(1 1 1) alpha-elemental tin surface (Fd-3m), 15.1 Å film, hydrogen-capped
functional: PET-OMat-S (machine-learned potential)
surface energy γ relative to the bulk crystal and gas-phase H2: 0.349 J m-2

(1 1 0) c-elemental silicon surface, 5.8 Å film, hydrogen-capped
functional: DFT-LDA
surface energy γ relative to the bulk crystal and gas-phase H2: 0.110 J m-2

tin silicide SnSi5 (P3m1), (11-20) facet, 4.0 Å film, hydrogen-capped
functional: GGA-PBEsol
surface energy γ relative to the bulk crystal and gas-phase H2: 0.146 J m-2

(1 1 0) 3C-carborundum surface, 6.2 Å film, hydrogen-capped
functional: PET-OMat-S (machine-learned potential)
surface energy γ relative to the bulk crystal and gas-phase H2: -0.190 J m-2

(1 0 1) body-centered tetragonal carbon surface, 6.5 Å film, hydrogen-capped
functional: PET-MAD-S 1.6+D3(BJ) (machine-learned potential)
surface energy γ relative to the bulk crystal and gas-phase H2: -0.396 J m-2

wurtzite SiGe (P63mc), (11-20) surface, 3.9 Å film, hydrogen-capped
functional: GGA-PBEsol
remark: doubtful: it includes the strain energy of another functional's geometry
surface energy γ relative to the bulk crystal and gas-phase H2: 0.244 J m-2

(11-20) Si3Ge2Sn surface (P3m1), 8.1 Å film, hydrogen-capped
functional: GGA-PBEsol
surface energy γ relative to the bulk crystal and gas-phase H2: 0.206 J m-2

tin silicide SnSi2 (P3m1), (11-20) facet, 8.2 Å film, hydrogen-capped
functional: GGA-PBEsol
surface energy γ relative to the bulk crystal and gas-phase H2: 0.164 J m-2

(1 1 0) germanium-IV surface, 4.9 Å film, hydrogen-capped
functional: BLYP
remark: doubtful: it includes the strain energy of another functional's geometry
surface energy γ relative to the bulk crystal and gas-phase H2: 0.270 J m-2

(1 0 0) GeSi5 surface (Imm2), 7.8 Å film, hydrogen-capped
functional: DFT-LDA
remark: doubtful: it includes the strain energy of another functional's geometry
surface energy γ relative to the bulk crystal and gas-phase H2: 0.063 J m-2

(11-20) ordered Sn0.25Ge0.75 surface (P3m1), 8.3 Å film, hydrogen-capped
functional: PET-OMAD-S (machine-learned potential)
surface energy γ relative to the bulk crystal and gas-phase H2: 0.323 J m-2

SnSiGe2 (R3m), (11-20) surface, 4.2 Å film, hydrogen-capped
functional: GGA-PBE
surface energy γ relative to the bulk crystal and gas-phase H2: 0.251 J m-2